Calculated properties

Crystal	Space group	Case	Functional	Remark	Result
gaseous Pt(HCOO)(CH3)(cod)	-	cod: 1,5-cyclooctadiene	ωB97X-D3(BJ)	-	μ_tot 5.87 D
InGaZnO₄ (amorphous, quench rate = 3 K/ps)	-	12 O atoms (those within 4 Å of the defect) at interstitial H (charge -1; as H on metal; nearest metals In at 1.9 Å, Zn at 1.9 Å, Zn at 2.5 Å, In at 3.2 Å and In at 3.3 Å)	r2SCAN	not checked against measurements; a learned potential made the glass; usually not the lowest form at this charge; includes a lasting rearrangement of the glass; without the cell's charged background, about 0.2 eV higher per unit of positive charge	mean O 1s binding energy shift in the initial-state approximation, relative to the same atoms without the defect 0.01 eV
amorphous phase of In-Ga-Zn-O with 1:4:1 cation stoichiometry	-	Ga atom (with a share of the trapped electrons; neighbours O at 1.87, 1.89 and 1.93 Å; nearest metal In at 2.60 Å; 3.46 Å from the defect) at interstitial H (charge -1; as a hydroxyl; nearest metals Ga at 2.4 Å, Ga at 2.4 Å, Ga at 2.5 Å, In at 2.7 Å and In at 2.9 Å)	r2SCAN	such values missed their lab check; a learned potential made the glass; metals trap two of the electrons, and in HSE06 such forms are almost never as stable as charge +1; includes a lasting rearrangement of the glass	⁷¹Ga quadrupole coupling constant (C_Q) 20.5 MHz; EFG asymmetry parameter η 0.51
tetragonal (P42/nmc) ZrO2 with Ca on 6.25% of the cation sites and compensating vacancies on 3.12% of the O sites	-	stress-free, one quasi-random Zr30Ca2O62 cell	r²SCAN+rVV10	-	effective coordination number around Ca 7.1; mean bond length of calcium atoms 2.370 Å; effective coordination number around Zr 6.7; mean bond length of zirconium atoms 2.152 Å; effective coordination number around O 3.4; mean bond length of oxygen atoms 2.160 Å
methylated amorphous SiO₂ with 2.8 Si-CH₃/nm² and 1.4 OH/nm² (model of SiOCH)	-	reaction O-H* + MoCp2H2 → O-MoH(C5H5)2* + H2 (MoCp2H2 = bis(cyclopentadienyl)dihydridomolybdenum), A = 1.45 nm² per cell	HSE06-D3(BJ)//r²SCAN+rVV10	r2SCAN+rVV10 missed its lab check on barriers; one patch of a glass that a learned potential made; the slab may have a lower form	activation barrier relative to the adsorbed state 2.12 eV; energy of the transition state with respect to the separated reactants 1.11 eV
clean NiAl(110) surface	-	F atom (in C4F4; bonded to C; F-C 1.37 Å; one of 2 alike) of reacted hexafluorobutadiene (split into 2 × F (on Al) and C4F4 (on Al and Ni)), 1.08 nm⁻² coverage	r²SCAN ΔSCF on r²SCAN+rVV10 geometries	its lab check passed, but had no case like this; other products may be lower	binding energy of the F 1s photoemission line (zero at the Fermi level, calibrated using one measured line) 685.62 eV
InMe3 adsorbed on W(110), with half a layer of O in threefold hollows (2×1)	-	coverage 0.88 per nm², reacted: split into InCH3 (on W) and 2 × CH3 (on W), 2 In-C bonds opened	rev-vdW-DF2	not checked against measurements; other products may be lower	energy of reactive adsorption from the gas phase, negative for exothermic adsorption -2.13 eV
TiO₂(001) (anatase, hydroxylated, terminal OH at 4.7 nm⁻²)	-	F atom (in C2F3O2; bonded to C; one of 3 alike) of the adsorbed product of the step OH* + CF3COOH → O2CCF3* + H2O, 0.78 nm⁻² coverage	HSE06 ΔSCF on r²SCAN+rVV10 geometries	its lab check passed, but had no case like this; the real surface's full reconstruction is left out; the product may have lower forms	fluorine 1s ionisation energy referred to the adsorbate-free surface's vacuum level after calibration against a single measured line 693.43 eV
amorphous HfO₂ bearing 6.7 OH groups per square nanometer	-	Al atom (bonded to 2 C and Cl, and to O of the surface) of intact adsorbed AlMe2Cl, 0.84 nm⁻² coverage	r²SCAN ΔSCF on r²SCAN+rVV10 geometries	not checked against measurements; one small patch, and a learned potential made the glass	shift in Al 2p3/2 binding energy from that of Al bonded to 2 C and Cl in gas-phase dimethylaluminum chloride (DMAC) -2.98 eV; initial-state part of the Al 2p3/2 shift (relative to Al bonded to 2 C and Cl in gaseous AlMe2Cl) -1.82 eV; final-state (screening) part of the Al 2p3/2 shift (relative to Al bonded to 2 C and Cl in gaseous AlMe2Cl) -1.16 eV
bare Mo(110) substrate	-	ordered monolayer of the thiol C11H24OS (R-SH → RS* + ½ H2, R = 11-hydroxyundecyl), 4.77 molecules per square nanometre, with 1 in the computational cell	rev-vdW-DF2	not checked against measurements	per-molecule reaction energy ΔE_r (from the uncoated surface and gaseous reactant, ΔE_r < 0 favorable) -3.37 eV; energy change per unit area on reaction of the gas with the uncoated surface (negative if energy is released) -16.1 eV/nm²; work function of the bare surface 4.83 eV
gadolinium-doped wurtzite Ga₀.₇₅Sc₀.₂₅N (16.7% of cation sites)	-	zero stress, one Ga₂₈Sc₁₂Gd₈N₄₈ special quasirandom structure (SQS), single-domain	HSE06	not checked against measurements	second-order elastic constant C11 245 GPa; second-order elastic constant C12 131 GPa; second-order elastic constant C13 118 GPa; second-order elastic constant C33 197 GPa; second-order elastic constant C44 72 GPa
native oxide of molybdenum, modeled as amorphous MoO₃ with 4.1 OH per nm²	-	reaction O-H* + MoCl5 → O-MoCl4* + HCl at a full inhibitor layer of aniline (bound by aniline + OH* → C6H6N* + H2O; 2.7 per nm²), less one molecule per cell,, A = 1.46 nm² per cell	HSE06-D3(BJ)//r²SCAN+rVV10	not checked against measurements; one patch of a glass that a learned potential made	energy of the adsorbed products relative to the separated reactants -1.51 eV
the gas-phase reaction InMe2(OiPr) + NH3 → InMe(NH2)(OiPr) + CH4	-	-	transition-state theory on r²SCAN-D4//PBE0-D3(BJ)	not checked against measurements; the barrier from the reactants' complex may be much higher	decadic logarithm of the rate per molecule (s⁻¹) at T = 200 °C with 100 Pa of the co-reactant -5.9; decadic logarithm of the rate per molecule (s⁻¹) at T = 300 °C with 100 Pa of the co-reactant -4.5; decadic logarithm of the rate per molecule (s⁻¹) at T = 400 °C with 100 Pa of the co-reactant -3.5
the reaction CH3OH* → CH3* + OH* on Ru(10-11)	-	-	rev-vdW-DF2	not checked against measurements	reaction energy for separately adsorbed reactants and products -1.35 eV
a vacancy of In beside a vacancy of Se in free-standing monolayer InSe	-	-	rev-vdW-DF2	such values missed their lab check	acceptor level (0/-) above E_v 0.86 eV; acceptor level (0/-) below E_c 0.60 eV; ε(0/-1) vs. vacuum -5.30 eV
wurtzite GaN with Mg on 8.33% of the cation sites and Sn on 8.33% of the cation sites	-	stress-free, one quasi-random Ga40Mg4Sn4N48 cell, single domain	LDA	not checked against measurements	second-order elastic constant C11 334 GPa; second-order elastic constant C12 131 GPa; second-order elastic constant C13 100 GPa; second-order elastic constant C33 356 GPa; second-order elastic constant C44 87 GPa
beta-Ga₂O₃	C2/m	carbon atom occupying an oxygen lattice site, on O bonded to 4 Ga at 2.01 Å on average, magnetization 1 μB per cell at charge -1 and 0 μB per cell at charge -2, not the lowest-energy form at charge -1	r2SCAN	such energies were too low in their lab check	vertical absorption energy for exciting an electron from the defect at charge -2 to the conduction band 1.47 eV
gas-phase ion-pair formation e⁻ + SnH2Me → SnHMe⁺ (rearranged) + H⁻ + e⁻	-	-	r²SCAN-D4//ωB97X-D3(BJ)	not checked against measurements	thermodynamic threshold energy at 0 K 8.65 eV
Cu in place of one Si atom 1.5 Å below the Si-terminated IrSi(011) surface	-	axes b < a < c	rev-vdW-DF2	this method missed its lab check on pure metals	E_sub (Cu replacing Si, solid Cu and Si as references) 2.41 eV; energy of segregation from the corresponding site 4.5 Å deep to this site (negative if favorable) -0.12 eV
amorphous phase of In-Ga-Zn-O with 2:2:1 cation stoichiometry	-	In atom (neighbours O at 2.01, 2.07, 2.12, 2.19 and 2.32 Å; nearest metal In at 3.19 Å), quenched structure 7, no defects	r²SCAN ΔSCF	not checked against measurements; a learned potential made the glass	In 3d XPS binding energy shift vs. the mean over In atoms in the defect-free film 0.19 eV
amorphous Si₃N₄ film surface with NH₂ and NH site densities of 4.3 and 4.3 nm⁻², respectively	-	reaction N-H* + SiH2I2 → N-SiH2I* + HI, A = 1.16 nm² per cell	optB88-vdW//r²SCAN+rVV10	not checked against measurements; its edge-sharing tetrahedra may be unusually reactive; one patch of a glass that a learned potential made; the slab has a lower form	reaction energy to the fully separated products, referenced to the separated reactants -0.37 eV
F_O in amorphous In-Ga-Zn-O (In:Ga:Zn = 3:1:1)	-	charge state +1, fluoride ion, bond lengths F–Zn 2.07 Å, F–In 2.11 and 2.12 Å	r2SCAN	a learned potential made the glass	harmonic wavenumber of the highest localised defect vibration (host immobilised) 448 cm^-1; Bader partial charge on that fluorine -0.78 e
cubic In₂O₃	-	hydrogen atom occupying an oxygen lattice site, [defect] = 1×10²⁰ cm⁻³, q = +1, ignoring scattering from mobile carriers	r²SCAN + T-matrix and Boltzmann transport	this method missed its lab check on dopants that give free carriers; the defect's scattering is probably a little low; rough, as an atom is too loosely held to be harmonic	suppression of the phonon thermal conductivity at 300 K 25 %; Δ(1/κ) at 300 K 24 m K/kW
SiCl₄/(2×2)-O/Ir(111) with a quarter monolayer of fcc-site O	-	molecular adsorption, coverage 0.98 nm⁻²	r²SCAN+rVV10	at best metastable, as a reacted form is lower in r2SCAN+rVV10	distortion energy of the surface on adsorption 0.03 eV; deformation energy of the adsorbate 0.04 eV; interaction term of the adsorption energy, with adsorbate and surface in their deformed geometries -0.75 eV; change in nonlocal dispersion energy on adsorption -0.50 eV; ΔZPE of adsorption 0.01 eV; highest harmonic vibrational frequency of the adsorbate 623 cm^-1
3C-SiC	-	hydrogen interstitial, each chemical potential set to the energy per atom of the pure element	rev-vdW-DF2 with HSE06 band edges	not checked against measurements	ΔH_f (E_F = E_VBM + E_g/2) 1.70 eV; favored charge state for the Fermi level at the gap center 1 e
hydrogenated amorphous silicon carbide (SiC:H) with 42% H (modelled as Si40C44H60)	-	one triplet O2 molecule, at one cell's lowest site, centred 2.07 Å from the nearest atom of the undisturbed glass, closest contact O to H 1.97 Å, at rest	r²SCAN+rVV10	the glass is a bond-switching model; the search can miss sites where the gas takes an electron or reacts	Bader charge q_mol of the molecule -0.11 e; integrated spin density on the molecule divided by the free-molecule value 0.95; intramolecular bond length 1.231 Å; maximum atomic displacement of the glass 0.15 Å; deformation energy of the glass 0.07 eV
gas-phase reaction C6H5NH2 + SiH(OSiH3)3 → H2 + Si(OSiH3)3(NHC6H5)	-	second reactant: a molecular model of a hydride; surface modeled: silica	PBE0-D3(BJ)//ωB97X-D3(BJ)	not checked against measurements	ΔH_rxn at 298 K -68.7 kJ/mol
otherwise H-covered Si(001)-2×1	-	reaction F* + H* → HF(g) (recombinative desorption) at the two atoms of one dimer (Si-F and Si-H), 2.36 nm² cell	RPBE//r²SCAN+rVV10	r2SCAN+rVV10 missed its lab check on barriers; the saddle may be that of another motion	activation energy E_a 2.59 eV; transition-state energy relative to the adsorbed products -0.01 eV; overall barrier height including desorption, max(E_j − E_i) over all states i and later states j 2.72 eV
clean copper (111) surface	-	reaction AlMe3 → AlMe2* + Me* (AlMe3 = trimethylaluminium) at a full inhibitor layer of acetic acid (bound by AcOH → C2H3O2* + ½ H2; 6.7 per nm²), less one molecule per cell,, A = 1.48 nm² per cell	rev-vdW-DF2//r²SCAN+rVV10	not checked against measurements; the inhibitors move aside, over an unknown barrier	energy of the adsorbed products relative to the separated reactants -1.79 eV
isolated neutral Na–I diatomic system	-	ΔE = E_pair − ΣE_atom, lowest electronic state identified	scalar-relativistic Hartree-Fock	not checked against measurements	pair interaction energy at an interatomic distance of 0.2 Å 10348.8 eV; pair interaction energy at an interatomic distance of 0.25 Å 6385.0 eV; pair interaction energy at an interatomic distance of 0.3 Å 4247.3 eV; pair interaction energy at an interatomic distance of 0.35 Å 2968.9 eV; pair interaction energy at an interatomic distance of 0.4 Å 2111.7 eV; pair interaction energy at an interatomic distance of 0.45 Å 1526.9 eV
rhombohedral Bi2Te3	R-3m	interstitial B	r²SCAN+rVV10	-	closest boron–tellurium distance, charge state +3 2.29 Å; closest boron–tellurium distance, charge state +1 2.30 Å
AlCu	C2/m	hop of a host Cu atom into an adjacent Cu vacancy, Cu(4i) → Cu(4i), d = 2.62 Å, jump vector (0.13, -0.5, -0.01) in units of a, b, c, β = 125°, nearest neighbor Al at 2.38 Å from the initial site and 2.49 Å from the final site	r²SCAN + a wind-force scattering model	this method missed its lab check	electron-wind coefficient K = Z*_wind ρ for current along the jump (negative for a push along the electron flow) -84 micro-ohm cm